Computed values

| Compound | Space group | Case | Method | Result |
|---|---|---|---|---|
| LaCoGe3 | I4mm | +2% biaxial strain in the (001) plane, other dimensions held | PBEsol | density of states within about 0.2 eV of the Fermi energy 0.404 states/eV per atom; elastic strain energy 10.80 meV per atom; mean biaxial stress (tension positive) 4.682 GPa |
| AgCu₂ | Cmcm, orthorhombic | shear strain of +1.5% between the [100] and [010] directions | HSE06 | density of states within about 0.2 eV of the Fermi energy 0.245 states/eV per atom; elastic strain energy 0.379 meV per atom; shear stress σs 0.576 GPa |
| LaSb | P4/mmm, tetragonal | - | PBEsol+SOC | density of states within about 0.2 eV of the Fermi energy 0.836 states/eV per atom |
| B₄P₂BiSb | P3m1, trigonal | - | rSCAN | density of states within about 0.2 eV of the Fermi energy 0.076 states/eV per atom |